Calculated properties

Within r2SCAN, MgAl2O4 (R3m) is found to have a shear modulus of elasticity of 106 GPa and a tensile modulus of 270 GPa. Experiment gives MgAl2O4 (Fd-3m) a Young's modulus of 238 GPa (ceramic). Experiment gives MgAl2O4 (spinel, Fd-3m) a shear modulus of 110 GPa (298 K).
Within r²SCAN+rVV10, the (001) surface of InGaTe2 (Pnma) is found to have a semilocal ionization energy of 4.73 eV and an electron affinity E_ea calculated with a semilocal XC functional of 3.95 eV.
Within r2SCAN, Nd4SnBiON(010) (Pmn2_1) is found to have a r2SCAN molecular adsorption energy of NH3 of -0.98 eV.
Zr5As3O(11-22) (P6_3/mcm) was studied in r2SCAN, where its surface energy equals 1.24 J/m2.
Ga4SbAsP2 (I-4) was studied in HSE06, where its theoretical direct band gap equals 1.52 eV and its theoretical SOC-corrected band gap equals 1.42 eV.
Zr2TiO6 (P321) was studied in r2SCAN, where its shear modulus of elasticity equals 82 GPa and its tensile modulus equals 216 GPa.
Within r2SCAN, ThOs2P2 (P4/nmm) is found to have a shear modulus of elasticity of 96 GPa and a tensile modulus of 252 GPa.
Ag2Al6AsP3S4 (Pm) was studied in a search for surface states (r²SCAN), where its theoretical energy range of the band gap covered by surface states equals 0.05 eV, its theoretical energy by which filled surface states extend into the bandgap equals 0.05 eV and its theoretical extent of unoccupied surface states into the band gap equals 0.00 eV.
TiCuSi (P4/nmm) was studied in LDA, where its volume equals 13.1 Å³/atom.
Hf3TaO6 (Cmm2) was studied in r2SCAN, where its net magnetic moment μ equals 0.00 μB/atom.
Within r2SCAN, K3LaF6 (P2_1/c) is found to have a B_0 of 30 GPa.
Within r2SCAN, Pt5Ag4B (Cm) is found to have a calculated density of 15.45 g/cm^3, a cohesive energy of 4.72 eV per atom and a DOS at the Fermi level of 0.335 per eV per atom.